Computed values

amorphous InGaZnO4 cooled from the melt at 3 K/ps, Zn atom (bonded to 4 O; 3.46 Å from the defect) at an O vacancy (charge +2; the missing O was bonded to 2 In and 1 Zn; nearest metals In at 2.2 Å, Zn at 2.5 Å, Ga at 2.9 Å, In at 3.4 Å and Zn at 3.5 Å) | LAK on r²SCAN geometries (remark: such values missed their lab check; a learned potential made the glass) | C_Q(⁶⁷Zn): -29.4 MHz